First-principles data

According to DFT (r2SCAN), In3Ga2Sn2 [C2/m] has a states at the Fermi level per eV per atom of its element (In 5s) of 0.12, a states at the Fermi level per eV per atom of its element (In 5p) of 0.28, a states at the Fermi level per eV per atom of its element (Ga 4s) of 0.080, a states at the Fermi level per eV per atom of its element (Ga 4p) of 0.23, a states at the Fermi level per eV per atom of its element (Sn 5s) of 0.062 and a states at the Fermi level per eV per atom of its element (Sn 5p) of 0.39. According to DFT (r2SCAN), intermetallic Ni3Pt12Al [P4/mmm] has a states at the Fermi level per eV per atom of its element (Ni 3d) of 2.00, a states at the Fermi level per eV per atom of its element (Pt 5d) of 1.02 and a states at the Fermi level per eV per atom of its element (Al 3p) of 0.14. According to r2SCAN+rVV10, Hf4PTe5 [C2/m] has a states at the Fermi level per eV per atom of its element (Hf 5d) of 0.45, a states at the Fermi level per eV per atom of its element (P 3p) of 0.022, a states at the Fermi level per eV per atom of its element (Te 5s) of 0.004 and a states at the Fermi level per eV per atom of its element (Te 5p) of 0.14. According to DFT (r2SCAN), intermetallic CrMnRh4Al2 [P4/mmm] has a states at the Fermi level per eV per atom of its element (Cr 3d) of 0.67, a states at the Fermi level per eV per atom of its element (Mn 3d) of 0.12, a states at the Fermi level per eV per atom of its element (Rh 4d) of 0.42 and a states at the Fermi level per eV per atom of its element (Al 3p) of 0.081. According to DFT (r2SCAN), intermetallic Zr3Rh2Au3 [P-62m] has a states at the Fermi level per eV per atom of its element (Zr 4d) of 0.93, a states at the Fermi level per eV per atom of its element (Rh 4d) of 0.24 and a states at the Fermi level per eV per atom of its element (Au 5d) of 0.14. According to DFT (r2SCAN), La3Cu3Ga2 [Cmcm] has a states at the Fermi level per eV per atom of its element (La 5d) of 1.17, a states at the Fermi level per eV per atom of its element (La 4f) of 0.14, a states at the Fermi level per eV per atom of its element (Cu 3d) of 0.16, a states at the Fermi level per eV per atom of its element (Ga 4s) of 0.049 and a states at the Fermi level per eV per atom of its element (Ga 4p) of 1.11. According to DFT (r2SCAN), AsHNiSr [P4/nmm] has a states at the Fermi level per eV per atom of its element (Sr 4d) of 0.24, a states at the Fermi level per eV per atom of its element (Ni 3d) of 0.78, a states at the Fermi level per eV per atom of its element (As 4s) of 0.015, a states at the Fermi level per eV per atom of its element (As 4p) of 0.55 and a states at the Fermi level per eV per atom of its element (H 1s) of 0.017. According to DFT (r2SCAN), Zr4CoNiP2 (zirconium cobalt nickel phosphide) [Pm] has a states at the Fermi level per eV per atom of its element (Zr 4d) of 0.72, a states at the Fermi level per eV per atom of its element (Co 3d) of 0.65, a states at the Fermi level per eV per atom of its element (Ni 3d) of 0.43 and a states at the Fermi level per eV per atom of its element (P 3p) of 0.10.